Formula	Space group	Case	measured	Theory	Remark	Result
monoclinic CdPbTe2	Cm, #8	-	-	HSE06@PBE	-	computed electronic band gap 1.40 eV
orthorhombic Nb2CN	Pmm2, #25	biaxially strained by +2% in the (100) plane	-	BLYP	-	electronic density of states near the Fermi level (within about 0.2 eV) 0.614 states/eV per atom; mean carrier speed at the Fermi energy 3.305 10⁵ m/s; E_strain 16.50 meV atom⁻¹; average in-plane normal stress (+ tensile, − compressive) 11.13 GPa
tetragonal GaSc4Y2N7	I4mm, #107	cell parameters taken from Y2Sc4InN7	-	GGA-PBEsol	-	nearest-neighbor distance averaged over all atoms 2.180 Å; mean Ga-site bond distance (CN = 6) 2.324 Å
tetragonal Ni3Ru3ZrSc	P-4m2, #115	-	-	LDA (VWN)	-	electronic density of states near the Fermi level (within about 0.2 eV) 1.012 states/eV per atom
CsLiTa2O6	Pmm2	-	-	SevenNet-0 (machine-learned potential)	-	compression modulus 34 GPa
monoclinic MoZrO4	P21, #4	uniaxial strain ∥ [001]: +4.5%, transverse dimensions constant	-	GGA-PBEsol	-	electronic density of states near the Fermi level (within about 0.4 eV) 0.402 states/eV per atom; uniaxial stress (tension positive) 14.95 GPa
orthorhombic GaIn2P3	Imm2, #44	-	-	DFT-LDA	-	theoretical density 4.727 g/cc; nearest-neighbor distance averaged over all atoms 2.401 Å; a 4.013 Å; b-axis lattice constant 12.05 Å; c-axis length 5.697 Å; mean P-site bond distance (CN = 4) 2.464 Å
trigonal VSeTe	P-3m1, #164	ordered P-3m1 structure with 25% unlike-atom pairs	-	PET-OMat-S (machine-learned potential)	doubtful: it includes the strain energy of another functional's geometry	formation energy per atom -0.48 eV/atom
hexagonal ordered W0.75Mo0.25S2	P-6m2, #187	+2.25% shear deformation between [1-100] and [0001]	-	PBE+D3(BJ)	-	hole effective mass (harmonic mean over directions) 0.671 m₀; E_strain 0.591 meV atom⁻¹; shear component of the stress tensor 0.470 GPa
SrCd2Ag	P4/mmm	-	-	PBE+D4	-	computed electronic band gap 0.00 eV
orthorhombic GeO2	C2221, #20	-	GeO2 (rutile, P42/mnm): optical gap 5.35 eV (direct-allowed transition)	GGA-PBE	-	computed minimum direct band gap 3.283 eV
trigonal Al2RbKGe2O8	P3, #143	(0001) plane strained biaxially by +3%, remaining dimensions unchanged	-	GGA-PBE	-	nearest-neighbor distance averaged over all atoms 1.972 Å; shortest Al–neighbor distance in the first coordination shell 1.764 Å; largest Al–ligand distance in the first coordination shell 1.789 Å
tetragonal Al2YScO6	P4/mmm, #123	-	-	MACE-MPA-0 (machine-learned potential)	without LO-TO splitting	highest phonon wavenumber at q = 0 (without LO–TO splitting) 841 1/cm
rhombohedral CdGePAs	R3m, #160	uniaxial strain ∥ [0001]: -3%, transverse dimensions constant	-	DFT-LDA	-	electronic density of states near the Fermi level (within about 0.2 eV) 0.337 states/eV per atom
tetragonal Sn2Ag3Cu3	P4mm, #99	at 10 GPa	-	GGA-PBE	-	electronic density of states near the Fermi level (within about 0.2 eV) 0.289 states/eV per atom
orthorhombic MnZnTe2	Pmmm, #47	-	-	GGA-PBEsol	-	average volume per atom 22.4 Å^3/atom